The La$_{\mathrm{Hf}}$ defect in m-HfO$_{2}$ (M$_{tot}$ = 3 μ_B at q = +2, M$_{tot}$ = 2 μ_B at q = +1) was studied in DD-r2SCAN (remark: the same atoms are lower as another defect; such values missed their lab check), where its effective phonon frequency ħΩ for charge state +2 in the +2/+1 configuration coordinate diagram equals 26 meV, its reorganization energy in charge state +1, from the optimized geometry of charge state +2 equals 1.38 eV, its Huang–Rhys factor for lattice relaxation after the charge-state change +2 → +1, evaluated in charge state +1 equals 42, its effective phonon frequency ħΩ for charge state +1 in the +2/+1 configuration coordinate diagram equals 28 meV and its free-to-bound emission linewidth at 0 K (electron capture in charge state +2) equals 0.54 eV.
The V$_{\mathrm{Zn}}$ defect in InGaZnO$_{4}$ in P2/m (ordered cation arrangement, net magnetization 1 μB (q = +1), 0 μB (q = 0)) was studied in DFT (r2SCAN) (remark: one charge is never the lowest (negative U); such values missed their lab check), where its effective phonon frequency ħΩ for charge state +1 in the +1/0 configuration coordinate diagram equals 23 meV, its reorganization energy in charge state 0, from the optimized geometry of charge state +1 equals 1.28 eV, its Huang–Rhys factor for lattice relaxation after the charge-state change +1 → 0, evaluated in charge state 0 equals 41 and its effective phonon frequency ħΩ for charge state 0 in the +1/0 configuration coordinate diagram equals 27 meV.